Computed values

A Ga atom (bonded to 4 O; to 5 O without the defect; 1.99 Å from the defect) at an O vacancy (charge 0; the missing O was bonded to 1 In and 3 Ga; nearest metals In at 1.8 Å, Ga at 2.0 Å, Ga at 2.3 Å, Ga at 2.3 Å and Zn at 3.5 Å) in a-InGaZnO (In:Ga:Zn = 2:3:1) was studied in LAK on r²SCAN geometries (remark: such values missed their lab check; a learned potential made the glass), where its quadrupole coupling C_Q of ⁷¹Ga equals -25.4 MHz.
Within HSE06 on r²SCAN geometries, a Ga atom (bonded to 4 O; 3.28 Å from the defect) at an O vacancy holding two H (charge +2; as one H on metal and a hydroxyl; the missing O was bonded to 3 In and 1 Ga; nearest metals In at 2.1 Å, Ga at 2.1 Å, In at 2.4 Å, In at 2.6 Å and In at 3.3 Å) in amorphous In-Ga oxide (In:Ga = 2:1) (remark: such values missed their lab check; a learned potential made the glass) is found to have a quadrupole coupling C_Q of ⁷¹Ga of 17.5 MHz.
A Ga atom (bonded to 4 O; 2.74 Å from the defect) at interstitial H (charge -1; as a hydroxyl; nearest metals Ga at 2.4 Å, Zn at 2.5 Å, Zn at 2.5 Å, Zn at 2.7 Å and Ga at 2.7 Å) in a-InGaZnO (In:Ga:Zn = 1:3:2) was studied in HSE06 on r²SCAN geometries (remark: such values missed their lab check; a learned potential made the glass; metals trap two of the electrons, and in HSE06 such forms are almost never as stable as charge +1; includes a lasting rearrangement of the glass; the sign means little, as η is near 1), where its quadrupole coupling C_Q of ⁷¹Ga equals -11.3 MHz.
Within HSE06 on r²SCAN geometries, a Ga atom (neighbours O at 1.83, 1.85 and 1.88 Å; H at 1.66 Å; nearest metal Zn at 3.06 Å; 1.66 Å from the defect) at an O vacancy holding one H (charge +1; as H on metal; the missing O was bonded to 1 In, 2 Ga and 1 Zn; nearest metals Ga at 1.8 Å, Zn at 1.9 Å, In at 2.6 Å, Ga at 2.9 Å and Ga at 3.3 Å) in a-InGaZnO (In:Ga:Zn = 1:3:6) (remark: such values missed their lab check; a learned potential made the glass; includes a lasting rearrangement of the glass; the sign means little, as η is near 1) is found to have a quadrupole coupling C_Q of ⁷¹Ga of 11.7 MHz and a field-gradient asymmetry η of 0.89.
Within HSE06 on r²SCAN geometries, a Ga atom (bonded to 4 O; 3.13 Å from the defect) at an O vacancy holding one H (charge -1; as H on metal; the missing O was bonded to 1 In, 1 Ga and 2 Zn; nearest metals Ga at 1.9 Å, Zn at 2.1 Å, In at 2.3 Å, Ga at 2.4 Å and Zn at 2.5 Å) in amorphous InGaZnO4 (cooled at 270 K/ps) (remark: such values missed their lab check; a learned potential made the glass; metals trap two of the electrons, and in HSE06 such forms are almost never as stable as charge +1; the sign means little, as η is near 1) is found to have a quadrupole coupling C_Q of ⁷¹Ga of -20.1 MHz.
A Ga atom (bonded to 5 O; 3.46 Å from the defect) at interstitial H (charge -1; as a hydroxyl; nearest metals Ga at 2.4 Å, Ga at 2.5 Å, Ga at 2.5 Å, Ga at 2.6 Å and Ga at 2.7 Å) in am-Ga2O3 was studied in r²SCAN (remark: such values missed their lab check; a learned potential made the glass; metals trap two of the electrons, and in HSE06 such forms are almost never as stable as charge +1; includes a lasting rearrangement of the glass), where its quadrupole coupling C_Q of ⁷¹Ga equals 16.3 MHz and its field-gradient asymmetry η equals 0.83.
A Ga atom (bonded to 4 O; 3.61 Å from the defect) at an O vacancy holding one H (charge +1; as H on metal; the missing O was bonded to 3 Ga; nearest metals Ga at 2.0 Å, Ga at 2.2 Å, Ga at 2.7 Å, Ga at 3.0 Å and Ga at 3.3 Å) in In-Ga-O in the amorphous phase (In:Ga at. ratio 1:5) was studied in LAK on r²SCAN geometries (remark: such values missed their lab check; a learned potential made the glass; includes a lasting rearrangement of the glass), where its quadrupole coupling C_Q of ⁷¹Ga equals 18.8 MHz.
A Ga atom (bonded to 4 O; 3.17 Å from the defect) at an O vacancy (charge +2; the missing O was bonded to 1 In, 2 Ga and 1 Zn; nearest metals In at 2.2 Å, Ga at 2.2 Å, Ga at 2.4 Å, Zn at 3.1 Å and Ga at 3.2 Å) in a-InGaZnO (In:Ga:Zn = 4:2:3) was studied in HSE06 on r²SCAN geometries (remark: such values missed their lab check; a learned potential made the glass; the structure isn't a minimum in HSE06), where its quadrupole coupling C_Q of ⁷¹Ga equals 30.2 MHz.
Within LAK on r²SCAN geometries, a Ga atom (bonded to 4 O; 2.90 Å from the defect) at an O vacancy (charge +2; the missing O was bonded to 2 In and 1 Zn; nearest metals In at 2.3 Å, In at 2.6 Å, Zn at 2.8 Å, Ga at 2.9 Å and Ga at 3.4 Å) in a-InGaZnO (In:Ga:Zn = 3:2:1) (remark: such values missed their lab check; a learned potential made the glass) is found to have a quadrupole coupling C_Q of ⁷¹Ga of -20.2 MHz.
Within LAK on r²SCAN geometries, a Ga atom (bonded to 4 O; 3.41 Å from the defect) at interstitial H (charge -1; as a hydroxyl; nearest metals Zn at 2.4 Å, Ga at 2.5 Å, Zn at 2.6 Å, Ga at 2.7 Å and Zn at 2.7 Å) in a-InGaZnO (In:Ga:Zn = 1:2:1) (remark: such values missed their lab check; a learned potential made the glass; it may ionize in a larger cell; metals trap two of the electrons, and in HSE06 such forms are almost never as stable as charge +1) is found to have a quadrupole coupling C_Q of ⁷¹Ga of 21.7 MHz.
Within r²SCAN, a Ga atom (bonded to 4 O at 1.80 to 1.89 Å) (the lower in coupling of 2 such) in Ga-Zn-O in the amorphous phase (Ga:Zn at. ratio 5:1) (defect-free, quenched sample 2) (remark: such values missed their lab check; a learned potential made the glass) is found to have a quadrupole coupling C_Q of ⁷¹Ga of -16.9 MHz and a field-gradient asymmetry η of 0.80.
A Ga atom (bonded to 4 O; 3.46 Å from the defect) at an O vacancy (charge 0; the missing O was bonded to 1 In and 2 Ga; nearest metals Ga at 1.5 Å, In at 1.9 Å, Ga at 2.4 Å, Ga at 2.7 Å and Ga at 3.5 Å) in In-Ga-O in the amorphous phase (In:Ga at. ratio 3:1) was studied in r²SCAN (remark: such values missed their lab check; a learned potential made the glass), where its quadrupole coupling C_Q of ⁷¹Ga equals -16.6 MHz and its field-gradient asymmetry η equals 0.55.
Within HSE06 on r²SCAN geometries, a Ga atom (bonded to 5 O; 2.83 Å from the defect) at an O vacancy holding one H (charge -1; as H on metal; the missing O was bonded to 3 Ga; nearest metals Ga at 1.8 Å, Ga at 2.2 Å, Ga at 2.4 Å, Ga at 2.8 Å and Zn at 3.2 Å) in a-InGaZnO (In:Ga:Zn = 1:4:1) (remark: such values missed their lab check; a learned potential made the glass; it may ionize in a larger cell; metals trap two of the electrons, and in HSE06 such forms are almost never as stable as charge +1; the sign means little, as η is near 1) is found to have a quadrupole coupling C_Q of ⁷¹Ga of 16.8 MHz.
Within r²SCAN, a Ga atom (bonded to 4 O; 2.72 Å from the defect) at an O vacancy holding one H (charge +1; as H on metal; the missing O was bonded to 2 Ga and 1 Zn; nearest metals Ga at 1.8 Å, Zn at 1.9 Å, Ga at 2.6 Å, Ga at 2.7 Å and Ga at 3.7 Å) in amorphous In-Ga-Zn oxide (In:Ga:Zn = 2:1:1) (remark: such values missed their lab check; a learned potential made the glass) is found to have a quadrupole coupling C_Q of ⁷¹Ga of -16.5 MHz and a field-gradient asymmetry η of 0.78.
Within r²SCAN, a Ga atom (bonded to 4 O; 3.61 Å from the defect) at an O vacancy (charge +2; the missing O was bonded to 1 In and 3 Zn; nearest metals Zn at 1.8 Å, Zn at 2.7 Å, In at 3.1 Å, Zn at 3.5 Å and Ga at 3.6 Å) in amorphous In-Ga-Zn oxide (In:Ga:Zn = 2:1:2) (remark: such values missed their lab check; a learned potential made the glass; includes a lasting rearrangement of the glass) is found to have a quadrupole coupling C_Q of ⁷¹Ga of -11.5 MHz and a field-gradient asymmetry η of 0.81.
A Ga atom (bonded to 4 O; 2.57 Å from the defect) at an O vacancy holding two H (charge +2; as one H on metal and a hydroxyl; the missing O was bonded to 2 Ga and 1 Zn; nearest metals Ga at 1.7 Å, Ga at 2.1 Å, Zn at 2.2 Å, Zn at 3.3 Å and Zn at 3.5 Å) in amorphous Ga-Zn oxide (Ga:Zn = 1:1) was studied in LAK on r²SCAN geometries (remark: such values missed their lab check; a learned potential made the glass), where its quadrupole coupling C_Q of ⁷¹Ga equals -16.3 MHz.